CsSr2Nb3O10 (space group P4/mmm) by DFT-HSE06 → calculated band-gap energy 2.9 eV
NiCu2Al (space group P4/mmm) by DFT-PBEsol (remark: without LO-TO splitting) → top zone-centre optical mode 320 cm^-1
AlInGa2N2As2 (space group Pm), +1.5% biaxial strain parallel to (001) by DFT-PBEsol → lowest optical phonon frequency at Γ (imaginary shown as negative) 73.66 cm^-1
Sc4Se3STe2 (space group C2) by r2SCAN+SOC → m_h* (harmonic average over directions) 0.266 m_e
orthorhombic CaF2 by DFT-r2SCAN → calculated band-gap energy 8.7 eV; vs experiment: CaF2 (Fm-3m): band gap = 12.1 eV (bulk)
rock-salt YS by DFT-r2SCAN → length of lattice vector a 5.524 Å, theoretical density 4.768 g/cm3, mean nearest-neighbor separation 2.762 Å, average nearest-neighbor distance around Y (CN = 6) 2.762 Å; vs experiment: a = 5.49 Å, density = 4.95 g/cm³ (cubic, theoretical density)
MgTiCuZn (space group F-43m) by AM05 → electronic DOS in a window of about ±0.2 eV centered on the Fermi energy 0.535 states/eV per atom, average electron speed at the Fermi level 4.113 10⁵ m/s
RbTlBa2Cl6 (space group R3) by PET-OMAD-S (machine-learned potential) → bulk elastic modulus 18 GPa